When rhombohedral MnInCl3 (R3m) is calculated with DFT-PBE (remark: not the ground state; doubtful), the average electron effective mass is 1.39 m_0.

When monoclinic PtP2SnSe6 (C2) (uniaxial strain ε = -1% along [001]) is calculated with rev-vdW-DF2, the average electron effective mass is 0.54 m_0.